Ta$_8$Rh(110) surface (I4/mmm), 13.6 Å film | r2SCAN+SOC | work function 4.85 eV
SrIr$_2$Ge$_2$(100) surface (I4/mmm), 6.3 Å film | r2SCAN+SOC | work function 3.91 eV
Ti$_2$TaSb(110) surface (P4/mmm), 9.7 Å film | DFT (PBEsol) | work function 4.34 eV
OsSbTe(110) surface (P2$_1$/c), 8.9 Å film | optB88-vdW | work function 4.69 eV
ScZr$_4$N$_5$, (110) surface slab, about 10 Å thick ({210} on the underlying cubic axes) | DFT (PBEsol) | work function 2.47 eV
Sc$_6$As$_2$S(110) surface (C2/m), 10.6 Å film | DFT (r2SCAN) | work function 3.42 eV
La3Bi2Se (P-3m1), (10-10) surface, 15.7 Å film | DFT (PBEsol) | work function 3.06 eV
CuAs$_2$Se (P3m1), free-standing 2D crystal, 2 layers | HSE06+D3(BJ) (remark: doubtful) | work function 4.36 eV
NaNiO2 (Pmmn), (010) surface, 11.3 Å film | r2SCAN+rVV10 | work function 4.12 eV
CrRh2 (I4/mmm), (110) surface, 9.4 Å film | MS-PBEl | work function 4.63 eV
Ca$_6$Pt$_5$Ag(010) surface (Cmmm), 14.6 Å film | DFT (r2SCAN) (remark: doubtful) | work function 2.89 eV
Sc3Pt2Al (Immm), (100) surface, 3.5 Å film | DFT-LDA | work function 3.20 eV
Ta2Co3Si (P63/mmc), (10-10) surface, 8.3 Å film | DFT (PBEsol) | work function 4.60 eV
Ta7Nb (I4/mmm), (100) surface, 9.3 Å film | vdW-DF2 | work function 4.98 eV
HfPdCuSi2 (I-4m2), (100) surface, 5.6 Å film | DFT (PBEsol) | work function 4.71 eV
ThPt$_2$B$_2$C(100) surface (I4/mmm), 5.7 Å film | DFT (r2SCAN) | work function 4.28 eV
PtPdZn4 (C2/m), (100) surface, 4.1 Å film | HISS (remark: doubtful) | work function 3.40 eV
BaCo2N2, (101) film, about 8 Å thick (on the ordered crystal's own axes), with Cu for the outermost Co | WC | work function 2.69 eV
MgHfZrAg, (110) film, about 9 Å thick, with Au for the outermost Ag | DFT (PBEsol) | work function 3.82 eV
V2CS (R-3m), (11-20) surface, 7.6 Å film | DFT (r2SCAN) | work function 4.29 eV
Ti3Rh4Au (R-3m), (10-10) surface, 5.0 Å film | hybrid DFT (HSE06) | work function 4.11 eV
BaY4In5 (P4/mmm), (110) surface, 8.0 Å film | hybrid DFT (HSE06) | work function 3.54 eV
La$_2$O(110) surface (P4/mmm), 12.8 Å film | DFT (PBEsol) | work function 2.41 eV
Ba$_2$AgSi(11$\bar{2}$0) surface (R3m), 9.1 Å film | BEEF-vdW | work function 2.76 eV
Ni$_2$Sn$_3$, (0001) surface slab, about 12 Å thick, with Al for the outermost Sn | DFT-LDA | work function 4.43 eV
Sr$_2$PtI(010) surface (P2$_1$/m), 8.9 Å film | hybrid DFT (HSE06) | work function 2.38 eV
Ag$_7$In$_3$(100) surface (C2/m), 21.9 Å film | hybrid DFT (HSE06) | work function 4.09 eV
TaNiAl2, (110) film, about 8 Å thick (on the ordered crystal's own axes), with Ge for the outermost Al | optB88-vdW | work function 4.41 eV
Ti$_2$NbSb, (110) surface slab, about 10 Å thick (on the ordered crystal's own axes) | DFT (PBEsol) | work function 4.32 eV
ordered Hf$_{0.75}$Ti$_{0.25}$Bi (Pmmn), free-standing 2D crystal, 2 layers | r2SCAN+D3(BJ) | work function 4.43 eV
TaAu$_2$Cu(110) surface (P4mm), 10.1 Å film | DFT (r2SCAN) | work function 4.62 eV
Hf2PdGe2 (P4/mbm), (100) surface, 13.1 Å film | r2SCAN+SOC | work function 3.58 eV